Calculated properties

Mo impurity at the fcc Ir Σ9 (114)[1-10] symmetric tilt GB, substituting for Ir, 0.8 solute atoms per nm² | PBEsol + Landauer transport (remark: the same calculation in r2SCAN missed its lab check on pure metals' clean boundaries; a lower structure may exist; may not be converged) | specific resistance added to the clean boundary's: 0.041 fΩ m² | specific resistance: 0.584 fΩ m² | mean electron reflection probability: 54.6 % | Landauer conductance per area: 0.9356 ×10¹⁵ S/m²
pristine NiSi(010) in the Pnma setting with b as the smallest lattice parameter, Ni atom (bonded to 4 C, and to Si and 2 Ni of the surface) of intact adsorbed Ni(CO)4, coverage 0.89 per nm² | RPBE ΔSCF on r2SCAN+rVV10 geometries (remark: its lab check passed, but had no case like this; the thin slab distorts; the surface is metastable, as it has a lower form; partly dissociated, with a bond stretched by over 18%; at best metastable, as a reacted form is lower; less sure for a transition metal in a compound) | core-level Ni 2p3/2 binding-energy shift (relative to the substrate's own line): 0.36 eV
SiH2(NEt2)2 adsorbed on amorphous Al2O3 with 7.2 F per nm², coverage 0.45 per nm², intact | r2SCAN+rVV10 (remark: not checked against measurements; one small patch, and a learned potential made the glass; the surface is metastable, as it has a lower form) | adsorption energy (negative if bound): -1.88 eV
Q³ α-cristobalite SiO₂(101) surface (4.9 SiOH nm⁻²), band of the bend of OH bonded to Si (mixed with the Si-O stretch of OH bonded to Si; motion of the slab's own bonds; the 2nd highest in wavenumber of 3 such; one mode per cell) at the reacting site after the step Hf-O-H* + ZnEt2 → Hf-O-ZnEt* + C2H6 (earlier: HfCl4 binds at O-H and loses Cl as HCl, then H2O replaces the grafted group's Cl with OH, releasing HCl (three times)), 1.6 nm² cell | GGA-PBEsol (remark: not checked against measurements; another conformer than in r2SCAN+rVV10; the product may have lower forms) | infrared intensity (per cell, field normal to the surface): 34 km/mol
reaction Pt(PF3)2* → Pt(PF3)* + PF3* on Si-terminated PtSi(011) (axes b < a < c) precovered with 10.1 Si per nm², 1.58 nm² cell | harmonic transition-state theory on rev-vdW-DF2 (remark: this method missed its lab check on clean surfaces' barriers) | log10 of the forward rate constant in s⁻¹ (200 °C): 8.4 | log10 of the forward rate constant in s⁻¹ (300 °C): 9.3 | log10 of the forward rate constant in s⁻¹ (400 °C): 9.9 | log10 of the backward rate constant in s⁻¹ (300 °C, per site at unit coverages): 9.8
reaction Rh(acac)(cod)* → Rh(acac)* + cod* on Rh(211) precovered with 1.1 acac per nm², 1.78 nm² cell, acac: acetylacetonate, cod: 1,5-cyclooctadiene | harmonic transition-state theory on r2SCAN+rVV10//rev-vdW-DF2 (remark: the same calculation in rev-vdW-DF2 missed its lab check on clean surfaces' barriers; the barrier may be far too high, as the path may not begin at the reactant's lowest pose; close to its periodic image, so may depend on the cell's size; DFT didn't follow the whole path; the slab's lower magnetic state isn't used; may be too fast, as any rise to the separated fragments isn't counted) | log10 of the forward rate constant in s⁻¹ (200 °C): 0.2 | log10 of the forward rate constant in s⁻¹ (300 °C): 2.5 | log10 of the forward rate constant in s⁻¹ (400 °C): 4.2 | log10 of the reaction probability per collision from the gas (300 °C, if the layer doesn't block it): 0.0
Y,Mo-codoped polar orthorhombic HfO₂ (Pca2₁) with 6.25% Y and 3.12% Mo on the cation sites, stress-free, one quasi-random Hf29Y2MoO64 cell, uniform polarization reversal with the polar and spacer layers swapping roles | r2SCAN+rVV10 | mean travel of the anions relative to the cations: 0.570 Å | effective charge of an anion over its travel: -1.96 e
amorphous phase of In-Ga-Zn-O with 2:1:2 cation stoichiometry, Ga atom (bonded to 5 O; to 4 O without the defect; 2.69 Å from the defect) at an O vacancy (charge 0; the missing O was bonded to 2 Ga and 1 Zn; nearest metals Ga at 1.3 Å, Zn at 1.9 Å, Ga at 2.7 Å, Zn at 2.8 Å and In at 3.4 Å) | LAK on r2SCAN geometries (remark: such values missed their lab check; a learned potential made the glass; includes a lasting rearrangement of the glass) | quadrupole coupling C_Q of ⁷¹Ga: -24.5 MHz
Ge,Ce-codoped polar orthorhombic Hf₀.₅Zr₀.₅O₂ (Pca2₁) with 6.25% Ge and 6.25% Ce on the cation sites, stress-free, one quasi-random Hf14Zr14Ge2Ce2O64 cell, uniform polarization reversal with oxygen crossing the cation planes, through Pbcm | DFT-LDA (remark: not checked against measurements) | switching barrier: 139.0 meV per formula unit | energy of the reversed state relative to the start, with the dopants left in place: -5.6 meV per formula unit | spontaneous polarization (half the charge switched along c): 76.2 μC/cm²
Ru (P6₃/mmc, No. 194), randomly distributed substitutional In on Ru sites, 3.1 per 100 lattice sites | GGA-PBEsol | density of states at the Fermi level: 0.82 states/(eV atom)
F⁻-mediated splitting of SiH₂(GeH₃)-GeH₃ (SiGe model cluster) at its Si–Ge bond under aqueous conditions, 2 further explicit waters, etchant at 1 mol/L, associative path | PBE0-D3(BJ)/SMD//B3LYP-D4 (remark: this method missed its lab check; no saddle was found, so a constrained structure stands in for it; a structure keeps a stray imaginary mode) | Gibbs energy of the third transition state relative to the separated reactants (Si-O forms, 25 °C): 68.4 kJ/mol
wurtzite AlN (P63mc), B on Al's site | HSE | zero phonon line (electron capture at charge +1): 5.06 eV | relaxation energy (electron capture at charge +1): 1.43 eV | mean phonon energy (electron capture at charge +1): 60 meV | lower bound on the Huang Rhys factor (electron capture at charge +1): 24.1 | classical barrier to nonradiative capture (electron capture at charge +1): 2.29 eV | emission peak if radiative (electron capture at charge +1): 3.62 eV
zinc blende GaN with Li on 8.33% of the cation sites and Ti on 16.7% of the cation sites, stress-free, one quasi-random Ga36Ti8Li4N48 cell | DFT-LDA (remark: not checked against measurements) | energy relative to the wurtzite phase: 55.1 meV per formula unit
baddeleyite-type HfO₂, Y–H defect pair (Y_{Hf}–Hᵢ), net spin 1 μB at charge -1 and 0 μB at charge -2, in a metastable form at charge -1 | HSE (remark: one charge is never the lowest (negative U); the pair isn't bound at some charges) | mass-weighted displacement ΔQ between the charge states (-1/-2): 3.99 amu^½ Å | largest displacement of an atom between the charge states (-1/-2): 0.48 Å
CH₃CHC(a) → CH₂CHC(a) + H(a) on the Pt(111) facet | r2SCAN+rVV10//rev-vdW-DF2 (remark: the same calculation in rev-vdW-DF2 missed its lab check) | activation barrier from the adsorbed reactant: 1.03 eV
bixbyite In₂O₃ (Ia-3, No. 206), Sn–F defect pair (Sn_{In}–Fᵢ), in its lowest form at each charge | r²SCAN (remark: not checked against measurements) | relaxation volume (charge 0): 3.9 Å³ | slope of the formation energy with tensile biaxial strain in the (001) plane (charge 0, minimum over orientations): -50 meV/% | slope of the formation energy with tensile biaxial strain in the (001) plane (charge 0, maximum over orientations): -33 meV/% | slope of the formation energy with tensile strain under uniaxial stress along [110] (charge 0, minimum over orientations): -45 meV/% | slope of the formation energy with tensile strain under uniaxial stress along [110] (charge 0, maximum over orientations): 17 meV/%
Ga-Zn-O in the amorphous phase (Ga:Zn at. ratio 1:1), O atom (bonded to 1 Ga and 2 Zn; to 1 Ga and 3 Zn without the defect; 3.33 Å from the defect) at interstitial H (charge -1; as a hydroxyl; nearest metals Zn at 2.5 Å, Ga at 2.6 Å, Ga at 2.6 Å, Zn at 2.7 Å and Zn at 2.9 Å) | HSE06 on r2SCAN geometries (remark: such values missed their lab check; a learned potential made the glass; metals trap two of the electrons) | quadrupole coupling C_Q of ¹⁷O: 4.71 MHz
Ga₂O₃ in the amorphous state, Ga atom (bonded to 5 O; to 4 O without the defect; 3.41 Å from the defect) at an O vacancy (charge +2; the missing O was bonded to 3 Ga; nearest metals Ga at 1.8 Å, Ga at 2.1 Å, Ga at 2.4 Å, Ga at 2.8 Å and Ga at 3.3 Å) | HSE06 on r2SCAN geometries (remark: such values missed their lab check; a learned potential made the glass; the structure isn't a minimum in HSE06; includes a lasting rearrangement of the glass) | quadrupole coupling C_Q of ⁷¹Ga: -18.9 MHz
the gas-phase dissociation SbCl2(OiPr) → SbCl(OiPr) + Cl | B2GP-PLYP-D3(BJ)//ωB97X-D3(BJ) (remark: not checked against measurements) | bond dissociation energy at 0 K: 3.53 eV
short-circuited capacitor of wurtzite Al₀.₆₇Sc₀.₃₃N (0001) between a Pt(111) bottom electrode and a W(110) top electrode, 8 cation planes thick, ordered alloy with zigzag chains of the rarer cation, fcc Pt and bcc W strained to fit the film, abrupt single-domain model, polarized toward the top interface, at the interface that the polarization points away from | r2SCAN+rVV10 (remark: not checked against measurements; an electrode reconstructed) | areal density of contacts from the film's N to the electrode's Pt: 10.9 per nm² | shortest length of contacts from the film's N to the electrode's Pt: 2.09 Å | mean length of contacts from the film's N to the electrode's Pt: 2.13 Å | areal density of contacts from the film's Sc to the electrode's Pt: 14.5 per nm² | shortest length of contacts from the film's Sc to the electrode's Pt: 2.65 Å | mean length of contacts from the film's Sc to the electrode's Pt: 3.31 Å
amorphous In-Ga-Zn oxide (In:Ga:Zn = 3:2:1), Zn atom (bonded to 4 O at 1.92 to 2.04 Å), defect-free, quenched sample 5 | r²SCAN (remark: such values missed their lab check; a learned potential made the glass; the sign means little, as η is near 1) | quadrupole coupling C_Q of ⁶⁷Zn: -18.5 MHz | field-gradient asymmetry η: 0.95
reaction MoCp2Cl2* + AlH2* → MoCp2Cl* + AlH2Cl* on Mo(110) | harmonic transition-state theory on optB88-vdW//rev-vdW-DF2 (remark: the same calculation in rev-vdW-DF2 missed its lab check on barriers; an adsorbate's ring lies on the surface, and has nearly left its metal; the path may rise further; the barrier may be far too high, as the path may not begin at the reactant's lowest pose; only an estimate, as no saddle converged) | log10 of the backward rate constant in s⁻¹ (300 °C, per site at unit coverages): -20.1
luzonite Ga3AlAs4 (P-43m), W on Ga's site, an ordered alloy | DD-RSH-CAM | zero phonon line (hole capture at charge 0): 1.06 eV | relaxation energy (hole capture at charge 0): 0.09 eV | emission peak if radiative (hole capture at charge 0): 0.97 eV | emission width at 300 K (hole capture at charge 0): 0.16 eV
3C-SiC (F-43m), interstitial Co, charge -1 | HSE | on-site force constant of Co (in any direction): 16.7 eV/Å²